{"compound": "Ge2PbSnTe6", "space_group": "P312", "system": "+1% biaxial strain parallel to (0001)", "method": "LDA", "lowest Γ-point phonon frequency excluding acoustic modes (imaginary reported as negative) [cm⁻¹]": 11.35}
{"compound": "Al2Ga3N6Tl", "space_group": "P3m1", "method": "PBEsol", "lowest Γ-point phonon frequency excluding acoustic modes (imaginary reported as negative) [cm⁻¹]": 48.23}
{"compound": "NbNiCo4", "space_group": "F-43m", "system": "on the lattice of NbRhCo4", "method": "HSE06", "remark": "doubtful: the run may have ended in a false, metastable or unconverged electronic or spin state", "lowest Γ-point phonon frequency excluding acoustic modes (imaginary reported as negative) [cm⁻¹]": -217.5}
{"compound": "InO4W", "space_group": "P21/c", "method": "SevenNet-0 (machine-learned potential)", "lowest Γ-point phonon frequency excluding acoustic modes (imaginary reported as negative) [cm⁻¹]": -222.1}
{"compound": "SnSe2", "space_group": "R-3m", "method": "optB88-vdW", "lowest Γ-point phonon frequency excluding acoustic modes (imaginary reported as negative) [cm⁻¹]": 96.21}
{"compound": "Ga6N5As", "space_group": "P31m", "method": "GFN1-xTB (tight binding)", "lowest Γ-point phonon frequency excluding acoustic modes (imaginary reported as negative) [cm⁻¹]": 84.33}
{"compound": "Nb2Ni", "space_group": "Fmmm", "method": "HSE06", "lowest Γ-point phonon frequency excluding acoustic modes (imaginary reported as negative) [cm⁻¹]": 131.9}
{"compound": "NiAs-type IrSn", "system": "under an applied pressure of 6 GPa", "method": "PET-OMat-S (machine-learned potential)", "lowest Γ-point phonon frequency excluding acoustic modes (imaginary reported as negative) [cm⁻¹]": 108.1}
{"compound": "NbPt3", "space_group": "Pm-3m", "system": "under biaxial strain of +1% in the (001) plane, other dimensions fixed", "method": "CHGNet 0.3.0 (machine-learned potential)", "lowest Γ-point phonon frequency excluding acoustic modes (imaginary reported as negative) [cm⁻¹]": -26.55}
{"compound": "AsCdNTh", "space_group": "R-3m", "method": "r2SCAN", "lowest Γ-point phonon frequency excluding acoustic modes (imaginary reported as negative) [cm⁻¹]": 61.36}
{"compound": "F2O3Sr2Ti", "space_group": "P4/nmm", "method": "r2SCAN", "lowest Γ-point phonon frequency excluding acoustic modes (imaginary reported as negative) [cm⁻¹]": 53.79, "mean high-frequency relative permittivity": 3.400, "mean long-wavelength refractive index": 1.844, "ne − no": -0.148}
{"compound": "Bi2HfO6Sr", "space_group": "R3", "system": "under an applied pressure of 3 GPa", "method": "PBEsol", "lowest Γ-point phonon frequency excluding acoustic modes (imaginary reported as negative) [cm⁻¹]": 85.51}
{"compound": "disilver trioxide", "space_group": "Fdd2", "system": "-2% biaxial strain parallel to (100)", "method": "HSE06", "lowest Γ-point phonon frequency excluding acoustic modes (imaginary reported as negative) [cm⁻¹]": 116.8}
{"compound": "AgCuS", "space_group": "Cmcm", "method": "r2SCAN", "lowest Γ-point phonon frequency excluding acoustic modes (imaginary reported as negative) [cm⁻¹]": 34.40}
{"compound": "HfZrMo2Ge2", "space_group": "I4mm", "method": "MACE-MPA-0 (machine-learned potential)", "lowest Γ-point phonon frequency excluding acoustic modes (imaginary reported as negative) [cm⁻¹]": 79.12}
{"compound": "BiMgO3", "space_group": "R-3", "system": "-1% biaxial strain parallel to (10-10)", "method": "r2SCAN", "lowest Γ-point phonon frequency excluding acoustic modes (imaginary reported as negative) [cm⁻¹]": 96.69}
{"compound": "BiGeSeTe2", "space_group": "C2", "system": "-0.5% biaxial strain parallel to (001)", "method": "HSE06+D3(BJ)", "lowest Γ-point phonon frequency excluding acoustic modes (imaginary reported as negative) [cm⁻¹]": 21.03}
{"compound": "2H-TaS2", "space_group": "P63/mmc", "system": "-1.5% uniaxial strain along [11-20]", "method": "HSE06+D3(BJ)", "lowest Γ-point phonon frequency excluding acoustic modes (imaginary reported as negative) [cm⁻¹]": 34.74}
{"compound": "B2Ba2MgO6", "space_group": "R-3m", "method": "PBEsol", "lowest Γ-point phonon frequency excluding acoustic modes (imaginary reported as negative) [cm⁻¹]": 58.18, "directionally averaged lattice thermal conductivity κL at 300 K [W/(m·K)]": 2.828, "lattice thermal conductivity perpendicular to the c axis at 300 K [W/(m·K)]": 3.167, "average lattice thermal conductivity of the isotopically pure crystal at 300 K [W/(m·K)]": 2.848}
{"compound": "delafossite silver aluminum oxide", "space_group": "R-3m", "method": "PBEsol", "lowest Γ-point phonon frequency excluding acoustic modes (imaginary reported as negative) [cm⁻¹]": 99.67, "mean high-frequency relative permittivity": 6.020, "mean long-wavelength refractive index": 2.454, "ne − no": -0.170}
{"compound": "B2BaMgO5", "space_group": "C2", "system": "-0.5% biaxial strain parallel to (100)", "method": "r2SCAN", "lowest Γ-point phonon frequency excluding acoustic modes (imaginary reported as negative) [cm⁻¹]": 116.0}
{"compound": "monoclinic NiP2", "space_group": "C2/c", "system": "+3% biaxial strain in the (010) plane", "method": "r2SCAN", "lowest Γ-point phonon frequency excluding acoustic modes (imaginary reported as negative) [cm⁻¹]": 122.5}
{"compound": "BrCdHO", "space_group": "P63mc", "method": "r2SCAN", "lowest Γ-point phonon frequency excluding acoustic modes (imaginary reported as negative) [cm⁻¹]": 30.99, "mean high-frequency relative permittivity": 3.784, "mean long-wavelength refractive index": 1.945, "ne − no": -0.076}
{"compound": "AsLa4", "space_group": "Pm-3m", "method": "PBEsol", "lowest Γ-point phonon frequency excluding acoustic modes (imaginary reported as negative) [cm⁻¹]": 35.76}
{"compound": "TiZrSn2As2", "space_group": "P4mm", "system": "on the lattice of TiZrSn2Sb2", "method": "HSE06", "lowest Γ-point phonon frequency excluding acoustic modes (imaginary reported as negative) [cm⁻¹]": -54.56}
{"compound": "NiGe", "space_group": "P63/mmc", "system": "on the lattice of NiSn", "method": "PET-OMat-S (machine-learned potential)", "lowest Γ-point phonon frequency excluding acoustic modes (imaginary reported as negative) [cm⁻¹]": 77.90}
{"compound": "B4PSb3", "space_group": "R3m", "method": "PET-OMAD-S (machine-learned potential)", "lowest Γ-point phonon frequency excluding acoustic modes (imaginary reported as negative) [cm⁻¹]": 71.40}
{"compound": "Br2ICl", "space_group": "C2/m", "system": "+3% biaxial strain in the (001) plane, other dimensions held", "method": "r2SCAN+D3(BJ)", "remark": "doubtful: it relaxed to a cell whose proportions differ from the given one's by over 8%", "lowest Γ-point phonon frequency excluding acoustic modes (imaginary reported as negative) [cm⁻¹]": 23.41}
{"compound": "InTa3", "space_group": "Pm-3n", "method": "PBEsol", "lowest Γ-point phonon frequency excluding acoustic modes (imaginary reported as negative) [cm⁻¹]": 64.41}
{"compound": "Na2MgHgF6", "space_group": "R3", "method": "PET-MAD-S 1.6 (machine-learned potential)", "lowest Γ-point phonon frequency excluding acoustic modes (imaginary reported as negative) [cm⁻¹]": 97.16}
{"compound": "I2ORu", "space_group": "Immm", "method": "optB88-vdW", "lowest Γ-point phonon frequency excluding acoustic modes (imaginary reported as negative) [cm⁻¹]": 63.68}
{"compound": "AuCoCu", "space_group": "P3m1", "system": "under biaxial strain of +3% in the (11-20) plane, other dimensions fixed", "method": "PBEsol", "lowest Γ-point phonon frequency excluding acoustic modes (imaginary reported as negative) [cm⁻¹]": 65.35}